First-principles data

MoF6/hydroxylated m-HfO2(001), bridging OH density 7.6 nm⁻², coverage 0.95 per nm², reacted: split into MoOF5 (with O from the surface, on Hf) and F (on Hf), 1 Mo-F bond opened | ωB97M-V//r2SCAN+rVV10 (remark: not checked against measurements; other products may be lower) | adsorption energy with surface reaction, referenced to the gas-phase molecule (exothermic negative) -3.29 eV